Simulation summary

formula & symmetry & system & theory & near-Fermi-level density of states (DOS, window half-width ≈ 0.2 eV) [states/eV per atom] & energy difference ΔE with respect to the unstrained lattice [meV per atom] & uniaxial stress (tension positive) [GPa] \\
\hline
Ti5Mg2 & C2/m & +2.25% uniaxial strain along [010], other dimensions held & GGA-PBEsol & 1.321 & 1.957 & 2.589 \\